Computed values

Formula  Space group  System  Functional  Result  experiment
Hf9W4Co  P63/mmc, hexagonal  (10-11) slab, no spin  r²SCAN  surface energy per unit area 2.39 J m⁻²  -
rock-salt CrN  Fm-3m, cubic  -  r²SCAN  elastic shear modulus 194 GPa; Young's modulus E 468 GPa  Young's modulus = 400 GPa (B1-NaCl)
Er2CuGe4O12  P-1  (010) surface  r²SCAN  surface energy per unit area 0.84 J m⁻²  -
Ag6GeO4(SeO4)  I41/amd, tetragonal  neutral Ag vacancy (V_Ag), Ag-rich  r²SCAN  defect formation enthalpy ΔHf 0.81 eV  -
CdBeSe2  Pna21, orthorhombic  substitutional Ti on the Cd site (Ti_Cd)  the study of a defect in HSE06 (with r²SCAN's lattice and size correction)  donor level below the CBM (HSE06) 1.53 eV; HSE06 depth of the defect's deepest level from the nearer band edge 1.28 eV  -
Sc24In7SbS48  R3, rhombohedral  -  r²SCANh  total magnetic moment per atom 0.00 μ_B/atom  -
Ra4ZrRu3O12  R-3m, rhombohedral  -  r²SCAN  elastic shear modulus 61 GPa; Young's modulus E 159 GPa  -
alpha-CuInSe2  -  Pd interstitial (Pd_i)  the study of a defect (r²SCAN, against HSE06's band edges)  defect formation energy E_f (EF at midgap, most favorable chemical potentials) 1.28 eV; interstitial E_f at EF = Eg/2 (elemental chemical potential) 1.01 eV  -
Tb2Ni2Al  Cmmm, orthorhombic  (041) slab, no spin  r²SCAN  work function Φ 3.41 eV  -
NaZr2(AsO4)3  R-3c  -  r²SCAN  ΔEf -2.27 eV atom⁻¹  -
CaZrTeO6  P312  -  r²SCAN+rVV10  calculated band gap 3.42 eV  -
wurtzite-derived Mg2SbN3  -  -  r²SCAN  density 4.35 g/cm3; energy above the lowest-energy combination of other phases -14 meV per atom; cohesive energy (E_coh) 3.92 eV atom⁻¹  -